Simulation summary

r2SCAN on r2SCAN+rVV10 geometries run on bare amorphous InGaZnO4, surface O atom (bonded to 3 Zn, and to Si of the adsorbate; 1.5 Å below the adsorbate-free surface's top heavy atom) beside intact adsorbed SiH2I2, coverage 0.86 per nm² (remark: one small patch, and a learned potential made the glass; at best metastable, as a reacted form is lower) finished: Bader charge on O in the ground state = -1.48 e, final-state partial charge on O from Bader analysis, including the charge of the core hole = -0.91 e
r2SCAN on r2SCAN+rVV10 geometries run on (101) face of alpha-cristobalite SiO2 carrying 4.9 hydroxyls per square nanometre as single silanols, O atom (in C2H6InO3; bonded to C, O and In) of the adsorbed product of the step O-InMe2* + O3 → O-InMe(OOOMe)* (earlier: InMe3 binds at O-H and loses Me as CH4), θ = 0.61 nm⁻² (remark: the product may have lower forms) finished: Bader charge on O in the ground state = -0.64 e, final-state partial charge on O from Bader analysis, including the charge of the core hole = -0.38 e, gain in QTAIM electron population of the adsorbate due to the core hole (exaggerates the charge transfer) = 0.11
r2SCAN on r2SCAN+rVV10 geometries run on hydroxylated β-Ga2O3(010), with 5.8 terminal OH and 5.8 bridging OH per nm², surface O atom (bonded to H and Ga, and to Mo of the adsorbate; 0.4 Å below the adsorbate-free surface's top heavy atom; one of 2 alike) beside the adsorbed product of the step O-H* + MoO2Cl2 → O-MoO2Cl* + HCl, coverage 0.73 per nm² (remark: the product may have lower forms) finished: Bader charge on O in the ground state = -1.29 e, final-state partial charge on O from Bader analysis, including the charge of the core hole = -0.99 e, initial-state ΔBE(O 1s) range across like atoms (max − min) = 0.17 eV
r2SCAN on r2SCAN+rVV10 geometries run on bare NiAl(110), O atom (in Cl3MoO; bonded to Mo, and to Al of the surface) of reacted MoOCl4 (split into Cl3MoO (on Al and Ni) and Cl (on Al and Ni)), coverage 1.08 per nm² (remark: other products may be lower) finished: Bader charge on O in the ground state = -1.12 e, final-state partial charge on O from Bader analysis, including the charge of the core hole = -0.79 e, gain in QTAIM electron population of the adsorbate due to the core hole (exaggerates the charge transfer) = 0.86
r2SCAN on r2SCAN+rVV10 geometries run on bare m-HfO2(-111) surface, surface O atom (bonded to 2 Hf, and to Hf of the adsorbate; 0.1 Å above the adsorbate-free surface's top heavy atom) beside intact adsorbed Hf(NMe2)4, θ = 0.76 nm⁻² finished: Bader charge on O in the ground state = -1.31 e, final-state partial charge on O from Bader analysis, including the charge of the core hole = -0.79 e
r2SCAN on r2SCAN+rVV10 geometries run on clean (0001) surface of ruthenium, O atom (in C9H10O3Ru; bonded to C, and to Ru of the surface) of reacted tricarbonyl(2,3-dimethylbutadiene)ruthenium (split into C8H10O2Ru (on Ru) and CO (on Ru)), θ = 0.99 nm⁻² (remark: other products may be lower) finished: Bader charge on O in the ground state = -1.12 e, final-state partial charge on O from Bader analysis, including the charge of the core hole = -0.76 e, gain in QTAIM electron population of the adsorbate due to the core hole (exaggerates the charge transfer) = 0.87
r2SCAN meta-GGA run on cubic Sc2O3 (space group Ia-3), F replacing O, in the q = -1 charge state finished: avg. Bader charge (4 O sites, 3.1 Å from defect center) = -1.38 e, avg. Bader charge (2 O sites, 3.5 Å from defect center) = -1.38 e, Q_Sc (Bader, single atom at r = 3.9 Å from the defect centre) = 2.07 e, Q_O (Bader, single atom at r = 4.3 Å from the defect centre) = -1.37 e, Q_Sc (Bader, single atom at r = 4.5 Å from the defect centre) = 2.07 e, Q_Sc (Bader, single atom at r = 5.2 Å from the defect centre) = 1.90 e
r2SCAN on r2SCAN+rVV10 geometries run on amorphous Si3N4 with 4.3 NH2 and 4.3 NH per nm², O atom (bonded to N and Si of the surface) of adsorbed atomic O, coverage 0.86 per nm² (remark: one small patch, and a learned potential made the glass; the surface is metastable, as it has a lower form; a bond of the surface opens; less sure, as electrons probably drifted into a level that the hole pulls down) finished: final-state partial charge on O from Bader analysis, including the charge of the core hole = -0.60 e, gain in QTAIM electron population of the adsorbate due to the core hole (exaggerates the charge transfer) = 0.56
r2SCAN on r2SCAN+rVV10 geometries run on non-crystalline Al2O3 carrying 7.2 OH per nm² of surface, surface O atom (bonded to 2 Al; 4.9 Å below the adsorbate-free surface's top heavy atom) beside reacted MoF6 (split into F5MoO (with O from the slab, with no bond to the surface) and F (on Al)), θ = 0.90 nm⁻² (remark: one small patch, and a learned potential made the glass; the surface is metastable, as it has a lower form; includes a rearrangement of the slab; other products may be lower) finished: Bader charge on O in the ground state = -1.63 e, final-state partial charge on O from Bader analysis, including the charge of the core hole = -0.90 e
r2SCAN on r2SCAN+rVV10 geometries run on fluorinated wurtzite ZnO(10-10), with 11.9 F per nm², surface O atom (bonded to 4 Zn; 1.7 Å below the adsorbate-free surface's top heavy atom) beside reacted HCOOH (split into CHO2 (on Zn) and H (on O)), θ = 0.75 nm⁻² (remark: the surface is metastable, as it has a lower form; other products may be lower) finished: Bader charge on O in the ground state = -1.24 e, final-state partial charge on O from Bader analysis, including the charge of the core hole = -0.78 e
r2SCAN meta-GGA run on cubic gallium antimonide GaSb (space group F-43m), O substituting for Sb at the (111) coherent twin boundary, ortho-twin, in the +1 charge state finished: oxygen Bader net charge at the nearest site to the fault plane = -1.28 e, nearest-neighbor distance of O on the site nearest the fault plane = 2.011 Å, Bader charge of O far from the fault = -1.28 e, nearest-neighbor distance of O far from the fault = 2.015 Å
r2SCAN meta-GGA run on cuprite Cu2O, Cl replacing O, charge +1, atom: O with 4 Cu at 1.83 to 1.84 Å, 3.6 Å from the defect finished: ground-state Bader charge of O = -1.10 e, defect-induced change in the Bader charge on oxygen = 0.00 e
r2SCAN on r2SCAN+rVV10 geometries run on hexagonal La2O3 with a bare (0001) surface, surface O atom (bonded to 6 La; 1.9 Å below the adsorbate-free surface's top heavy atom) beside the adsorbed product of the step Hf(NMe2)4 → Hf(NMe2)3* + NMe2*, θ = 0.83 nm⁻² (remark: the product may have lower forms) finished: Bader charge on O in the ground state = -1.44 e
r2SCAN on r2SCAN+rVV10 geometries run on surface-hydroxylated m-ZrO2(-111) (4.5 OH_br/nm²), surface O atom (bonded to 3 Zr, and to Cl of the adsorbate; 0.8 Å below the adsorbate-free surface's top heavy atom) beside reacted ClF3 (split into ClF (on O) and 2 × F (on Zr)), θ = 0.75 nm⁻² (remark: other products may be lower) finished: Bader charge on O in the ground state = -1.03 e, final-state partial charge on O from Bader analysis, including the charge of the core hole = -0.67 e
r2SCAN on r2SCAN+rVV10 geometries run on OH-terminated 4H-SiC(0001) (one OH per surface Si atom), surface O atom (bonded to H and Si, and to Zr of the adsorbate; donating an H bond to O; level with the adsorbate-free surface's top heavy atom; one of 2 alike) beside reacted Zr(NMe2)4 (turned into C8H26N4Zr (with H2 from the slab, on O)), θ = 1.02 nm⁻² (remark: an idealized termination; other products may be lower) finished: Bader charge on O in the ground state = -1.48 e, final-state partial charge on O from Bader analysis, including the charge of the core hole = -0.90 e, initial-state ΔBE(O 1s) range across like atoms (max − min) = 0.20 eV
r2SCAN meta-GGA run on cubic Y2O3, Si replacing Y, charge +1, on the Y site with 6 O at 2.25 to 2.33 Å, atom: O with 1 Si at 1.69 Å and 3 Y at 2.44 to 2.50 Å, 1.7 Å from the defect finished: ground-state Bader charge of O = -1.59 e, defect-induced change in the Bader charge on oxygen = -0.12 e
r2SCAN on r2SCAN+rVV10 geometries run on pristine InP(110), O atom (bonded to H and C; donating an H bond to O) of intact adsorbed acetylacetone (enol), θ = 0.68 nm⁻² (remark: less sure, as electrons probably drifted into a level that the hole pulls down) finished: final-state partial charge on O from Bader analysis, including the charge of the core hole = -0.77 e, gain in QTAIM electron population of the adsorbate due to the core hole (exaggerates the charge transfer) = 0.24
r2SCAN meta-GGA run on rhombohedral LaAlO3 (space group R-3c), N replacing O, in the q = +3 charge state finished: Q_O (Bader, single atom at r = 1.8 Å from the defect centre) = -0.99 e, Q_Al (Bader, single atom at r = 1.9 Å from the defect centre) = 2.47 e, Q_O (Bader, single atom at r = 2.1 Å from the defect centre) = -1.00 e, avg. Bader charge (2 La sites, 2.6 Å from defect center) = 2.15 e, Q_Al (Bader, single atom at r = 2.6 Å from the defect centre) = 2.49 e, Q_O (Bader, single atom at r = 2.7 Å from the defect centre) = -1.58 e
r2SCAN on r2SCAN+rVV10 geometries run on gaseous water (H2O), O atom (bonded to 2 H), isolated molecule finished: Bader charge on O in the ground state = -1.23 e, final-state partial charge on O from Bader analysis, including the charge of the core hole = -0.86 e
r2SCAN on r2SCAN+rVV10 geometries run on Si0.5Ge0.5(100)-(2×1), with one H on each dimer atom, O atom (in O3Ru; bonded to Ru; one of 2 alike) of reacted RuO4 (split into O3Ru (on Ge and Si) and O (on Si)), coverage 0.82 per nm² (remark: one random arrangement of the alloy; other products may be lower) finished: Bader charge on O in the ground state = -0.70 e
r2SCAN meta-GGA run on tetragonal SrTiO3 (space group I4/mcm), complex formed by a vacant Ti site and a H interstitial, charge -3, atom: O with 1 H at 0.98 Å, 1 Ti at 2.02 Å and 4 Sr at 2.56 to 2.85 Å, 1.0 Å from the defect finished: ground-state Bader charge of O = -1.43 e, defect-induced change in the Bader charge on oxygen = -0.12 e
r2SCAN on r2SCAN+rVV10 geometries run on bare NiSi(010), in the setting Pnma, whose b is the shortest axis, O atom (bonded to C, and to Si of the surface; O-C 1.36 Å, O-surface Si 1.71 Å) of intact adsorbed Mo(CO)6, coverage 0.89 per nm² (remark: the thin slab distorts; the surface is metastable, as it has a lower form; at best metastable, as a reacted form is lower; a bond of the surface opens) finished: Bader charge on O in the ground state = -1.37 e, final-state partial charge on O from Bader analysis, including the charge of the core hole = -0.85 e, gain in QTAIM electron population of the adsorbate due to the core hole (exaggerates the charge transfer) = 0.74
r2SCAN meta-GGA run on sinoite (Si2N2O), complex formed by antisite N on the O sublattice and antisite O on the N sublattice, charge 0, atom: O with 3 Si at 1.73 to 1.91 Å, part of the defect finished: ground-state Bader charge of O = -1.68 e, defect-induced change in the Bader charge on oxygen = -0.04 e
r2SCAN meta-GGA run on tetragonal rutile SnO2, Zr replacing Sn, in the q = 0 charge state finished: avg. Bader charge (6 O sites, 2.1 Å from defect center) = -1.31 e, avg. Bader charge (2 Sn sites, 3.2 Å from defect center) = 2.58 e, avg. Bader charge (4 O sites, 3.6 Å from defect center) = -1.29 e, avg. Bader charge (3 Sn sites, 3.7 Å from defect center) = 2.58 e, avg. Bader charge (2 O sites, 4.7 Å from defect center) = -1.29 e